ωB97M-V//r2SCAN+rVV10 gives the etch step (*Ge)2(*SiH)GeH + H2O(g) → (*Ge)2(*SiH)Ge(OH) + H2(g) (H2O replacing H) on H-terminated Si0.5Ge0.5(100)-(2×1) surface with one H per dimer atom (surface area of 1.22 nm² per cell) (remark: r2SCAN+rVV10 missed its lab check on barriers; one random arrangement of the alloy) an activation barrier (from the adsorbed state) of 1.93 eV, a transition-state energy (relative to the separated reactants) of 1.66 eV, a reverse barrier (from the adsorbed products) of 1.67 eV and an overall barrier (largest rise from any state to a later one, desorption included) of 1.93 eV. DFT-PBEsol gives Co2 cluster adsorbed on clean InP(110) (minimum-energy geometry found, adsorbate–surface reaction allowed) (remark: the same calculation in r2SCAN+rVV10 missed its lab check; an atom lies within the surface; it reacts with the surface, and a lower structure may well be missing) a binding energy per atom against isolated adatoms (positive if bound) of 1.12 eV, an energy per atom relative to the bulk metal of 0.77 eV and a binding energy per atom against free atoms (positive if bound) of 5.05 eV. r2SCAN-D4//ωB97X-D3(BJ) predicts that the gas-phase DEA reaction MnI(CO)2 + e⁻ → Mn(CO)2⁻ + I (remark: not checked against measurements; a ground state's spin is unsure) has a thermochemical threshold energy at 0 K of 1.90 eV. r2SCAN+rVV10 predicts that the reaction Ru(dmbd)(CO)3 → Ru(CO)3* + dmbd* (Ru(dmbd)(CO)3 = tricarbonyl(2,3-dimethylbutadiene)ruthenium) at a full inhibitor layer of acetic acid (bound by AcOH → C2H3O2* + ½ H2; 5.6 per nm²) on bare TiN(100) surface (A = 1.78 nm² per cell) (remark: not checked against measurements; from a constrained structure, not a true saddle) has a transition-state energy (relative to the separated reactants) of 3.85 eV and a shift of the transition-state energy by the inhibitor (inhibited less uninhibited surface, each at its best site) of 4.91 eV. r2SCAN+rVV10 predicts that a free-standing (010) film of 2 cation layers cut from monoclinic (P21/c) HfO2 (bare) (remark: not checked against measurements; it may have no barrier to the lower form; only metastable) has a mean bond length of O bound to 2 cations (at the surface) of 1.96 Å, a mean Bader charge of O bound to 2 cations (at the surface) of -1.21 e, a mean bond length of O bound to 3 cations (at the surface) of 2.07 Å, a mean Bader charge of O bound to 3 cations (at the surface) of -1.31 e, a mean bond length of O bound to 4 cations (at the surface) of 2.20 Å and a mean Bader charge of O bound to 4 cations (at the surface) of -1.36 e. HSE06-D3(BJ)//r2SCAN+rVV10 with a CCSD(T) cluster correction gives the reaction O-H* + MoCl5 → O-MoCl4* + HCl (first ligand exchange) on α-cristobalite SiO2(101) with 4.9 single silanols per nm² (1.63 nm² cell) (remark: r2SCAN+rVV10 missed its lab check on barriers) an activation barrier (from the adsorbed state) of 0.55 eV, a transition-state energy (relative to the separated reactants) of -0.50 eV, a reverse barrier (from an intermediate) of 0.61 eV and an overall barrier (largest rise from any state to a later one, desorption included) of 0.55 eV. optB88-vdW//rev-vdW-DF2 predicts that Mo(CO)* → Mo* + CO* on the Mo(111) surface (remark: this method puts whole depositions too far uphill) has a reaction energy (each species adsorbed separately) of -0.23 eV. scalar-relativistic Hartree-Fock gives the iodine–mercury neutral-atom pair in isolation (zero of energy at infinitely separated atoms, lowest electronic state obtained) (remark: not checked against measurements) an interaction energy (2.6 Å apart) of -0.225 eV.